Calculated properties

YPdRhGe2 [I-4m2] was studied in r²SCAN, where its resistivity ρ at 300 K equals 33.7 uOhm cm.
Mg2Si2P2SbAs [P1] was studied in rMS-RPBEl, where its formation energy from the elements equals -0.30 eV per atom.
Within DD-RSH-CAM, MgGa2Se3Te [P1] (+1.5% uniaxial strain along [010], other dimensions held) is found to have a computed E_gap of 2.89 eV.
Cs2ZnI3Cl [Immm] was studied in r²SCAN, where its hole effective mass (harmonic mean over directions) equals 4.131 m_e.
CaCoMnGe2 [I-4m2] (+1% biaxial strain in the (001) plane) was studied in GGA-PBEsol, where its lowest q = 0 optical phonon frequency ν_opt (minus sign if imaginary) equals 115.5 cm⁻¹.
Within r²SCAN, BaRu2P2 [Fmmm] is found to have a volume of 19.9 Å^3/atom.
Sn2ZrTiS4Se4 [C2/m] was studied in r2SCAN+D3(BJ), where its lowest q = 0 optical phonon frequency ν_opt (minus sign if imaginary) equals -50.85 cm⁻¹.
TaMo3CN [Imm2] was studied in GGA-PBEsol, where its resistivity ρ at 300 K equals 29.6 uOhm cm.